{"compound": "alpha-Al2O3", "system": "carbon–nitrogen defect pair (C_Al–N_O), global-minimum configuration found for each charge state", "method": "HSE06 hybrid DFT", "remark": "not checked against measurements", "relaxation volume (charge 0) [Å³]": 0.9, "slope of the formation energy with tensile biaxial strain in the (001) plane (charge 0) [meV/%]": 112, "slope of the formation energy with tensile strain under uniaxial stress along [100] (charge 0, minimum over orientations) [meV/%]": 24, "slope of the formation energy with tensile strain under uniaxial stress along [100] (charge 0, maximum over orientations) [meV/%]": 52}